Simulation summary

Formula & Case & Functional & Remark & W 4f core-level shift relative to the perfect crystal [eV] \\
\hline
2H-WSe2 & Cl-for-Se substitution next to a P-for-Se substitution, 2H polytype, at the measured lattice, charge 0, atom: W with 1 P at 2.43 Å, 1 Cl at 2.47 Å and 4 Se at 2.51 to 2.54 Å, 2.4 Å from the defect & PBEsol ΔSCF on r2SCAN geometries & such values missed their lab check, which had only other elements & 0.07 \\